Calculated properties

aqueous cleavage of the Si-Si bond of SiF-Si at a corner of a ten-atom cage cut from silicon and capped with H, as on a (111) face (a cluster model of silicon) by F⁻, 3 additional explicit water molecules, 1 M etchant, associative mechanism | LC-ωPBE-D3(BJ)/SMD//B3LYP-D4 (remark: this method missed its lab check; the change with temperature is unreliable; rough, as its top isn't a saddle; B3LYP-D4 and ωB97M-V disagree, so the saddle may be misplaced) | log10 of the pseudo-first-order Eyring rate constant per bond in s⁻¹ at 80 °C and 1 mol/L etchant -4.0
Ge cluster model GeH(GeH3)(OH)-GeH3 undergoing Ge-Ge oxidation by peroxyacetic acid in water, 3 more waters included explicitly, 1 mol dm⁻³ etchant, oxidation proceeds stepwise | r2SCAN-D4/SMD//B3LYP-D4 (remark: this method missed its lab check; the change with temperature is unreliable; ωB97M-V's barriers for Ge and SiGe are far above those from measured etch rates) | log10 of the pseudo-first-order Eyring rate constant per bond in s⁻¹ at 80 °C and 1 mol/L etchant 1.3